Computed values

crystal, symmetry, functional, B_0 [GPa]
CaCuAl, Pbcm, DFT-r2SCAN, 61
Ir3Si5, P21/c, DFT-r2SCAN, 203